First-principles data

Ba2MgAsP (space group No. 12) by HSE06 => calculated Eg 1.30 eV
ordered Hf0.5Zr4.5In (space group No. 38) by r2SCAN => heat of formation -0.13 eV/atom
Fe7InN2 (space group Fm-3m), interstitial Ga by r2SCAN => change in total magnetic moment of the cell on adding one Ga atom -0.73 Bohr magnetons
CuAlSeS (space group No. 24) by HSE06+D3 => calculated minimum direct band gap 2.76 eV, bandgap calculated with spin–orbit coupling (SOC) 2.74 eV, D_calc 4.31 g cm⁻³, formation energy with respect to competing phases 8 meV per atom
half-Heusler NbRuSb (space group No. 216), (110) slab by the study of adsorption in HSE06 (starting from r2SCAN+rVV10's structures) (remark: at this coverage) => DFT-HSE06 adsorption energy of atomic hydrogen -0.79 eV
CaB2C6 (space group No. 191), (0001) slab by r2SCAN => γ_surf 0.84 J m-2
TaTe4 (space group P4/ncc) by r2SCAN+rVV10 => shear modulus μ 26 GPa, Young modulus 65 GPa
LaCuSbO (space group P4/nmm), (114) surface by r2SCAN => γ_surf 0.78 J m-2
Ba6Ca7 (space group No. 12) by r2SCAN => D_calc 2.63 g cm⁻³, E_coh 2.04 eV/atom, density of states at the Fermi level 0.62 per eV per atom
ScNi4As2 (space group No. 136) by r2SCAN => bulk elastic modulus 169 GPa
BaPt3Ga5 (space group No. 63) by r2SCAN => calculated Eg 0.00 eV
Cd(HF2)2 (space group No. 70) by r2SCAN+rVV10 => heat of formation -2.06 eV/atom
Ta4VSi3 (space group No. 140) by r2SCAN => shear modulus μ 126 GPa, Young modulus 318 GPa
ZrNi3Si2 (space group No. 12) by r2SCAN => shear modulus μ 89 GPa, Young modulus 231 GPa
Sr3Al2O6 (space group No. 4) by r2SCAN+rVV10 => D_calc 3.68 g cm⁻³, formation energy with respect to competing phases 93 meV per atom, E_coh 5.93 eV/atom
Zn2AlO2N (space group No. 36), Li_Al by r2SCAN, against HSE06's band edges => donor ionisation energy (EC − ED) 2.20 eV, acceptor CTL w.r.t. VBM 1.79 eV, trap depth of the deepest defect level, relative to the nearest band edge 1.52 eV
In2AlAs3 (space group I-4m2) by r2SCAN => heat of formation -0.45 eV/atom
In4SnBi4 (space group No. 87) by r2SCAN+rVV10 => heat of formation 0.10 eV/atom
Ni3Sn (space group Pmmn) by r2SCAN => D_calc 9.76 g cm⁻³, formation energy with respect to competing phases 14 meV per atom, E_coh 4.43 eV/atom, density of states at the Fermi level 0.57 per eV per atom
Sm2Ru5Ga9 (space group No. 139), (102) slab by r2SCAN => γ_surf 1.65 J m-2
Lu3Cu3Ga8 (space group No. 71), (123) slab by r2SCAN => work function 4.29 eV
zinc-blende AlN by r2SCAN+rVV10 => heat of formation -1.65 eV/atom [experimental value: AlN (P63mc): formation enthalpy = -318 kJ/mol (298.15 K)]
SrHf3N4 (space group P63/mmc), (0001) surface by r2SCAN => work function 3.25 eV
MgSeO4 (space group No. 63) by r2SCAN+rVV10 => shear modulus μ 49 GPa, Young modulus 120 GPa